## a free-standing (001) film of 2 cation layers cut from monoclinic (P21/c) Hf0.5Zr0.5O2, Hf and Zr in alternate planes, with 2 H2O taken up on each face per 27 Å² cell
PBEsol on r²SCAN+rVV10 geometries results
remark: the same calculation in r2SCAN+rVV10 missed its lab check
E_surf (mean of both faces, relative to the crystal and free H2O at 0 K): -0.14 J m⁻²

## isolated slab with 6 metal-atom layers built from bulk antipolar Pbca ZrO2 in the (001) orientation, indexed on a 10.1 × 5.3 × 5.1 Å cell, with 2 HF taken up on each face per 53 Å² cell
r²SCAN on r²SCAN+rVV10 geometries results
remark: not checked against measurements
E_surf (mean of both faces, relative to the crystal and free HF at 0 K): 0.11 J m⁻²
total energy referenced to the bulk monoclinic (P21/c) crystal and isolated HF molecules at T = 0 K: 71.2 meV per cation
parent-crystal ΔE vs. bulk monoclinic (P21/c): 39.8 meV per cation

## unsupported (100) thin film of fluorite-structured CeO2 (Fm-3m) with 6 cation layers, at +2% biaxial strain, bare
r²SCAN on r²SCAN+rVV10 geometries results
remark: not checked against measurements
E_surf (mean of both faces, relative to the equally strained crystal): 1.65 J m⁻²
energy relative to the bulk cubic (fluorite, Fm-3m) phase without strain: 554.5 meV per cation
energy of the equally strained crystal that it was cut from relative to the bulk cubic (fluorite, Fm-3m) phase without strain: 29.8 meV per cation
magnitude of the vacuum-level step across the film: 0.00 eV

## unsupported 4-cation-layer HfO2 (100) slab cleaved from the centrosymmetric orthorhombic Pbcn phase, indexed on a 4.9 × 5.7 × 5.2 Å cell, bare
HSE06 on r²SCAN+rVV10 geometries results
remark: not checked against measurements; it may have no barrier to the lower form; only metastable
E_surf (mean of both faces): 1.94 J m⁻²
E − E(bulk monoclinic P21/c): 963.9 meV per cation
magnitude of the vacuum-level step across the film: 0.00 eV

## cubic Co in #225, (112) surface plane, unreconstructed, vicinal to (111)
LDA on rescaled PBEsol geometries results
remark: not checked against measurements
E_surf: 3.15 J m⁻²
expt.: Co (Fm-3m): mean surface energy 2.282 J/m² (high temperature, near melting point)